| Formula | Space group | Case | Functional | N(EF) [states/(eV atom)] |
|---|---|---|---|---|
| TiN | Fm3̄m, No. 225 | randomly distributed substitutional B on N sites, defect-to-lattice-site ratio 2.9:100, corresponding to 6% of the nitrogen positions | r²SCAN on PBEsol geometries | 0.38 |